DFT results

Al on Si's site next to Au on Si's site in diamond cubic Si in Fd-3m (charge -1, spin 1/2, about Cs symmetry, nucleus: Si with 3 Si at 2.34 to 2.37 Å and 1 Al at 2.43 Å, 4.49 Å from the atom with the most spin, mean of 2 alike) was studied in r2SCAN on HSE06 geometries, where its Voronoi spin population of the atom equals 0.027 electrons.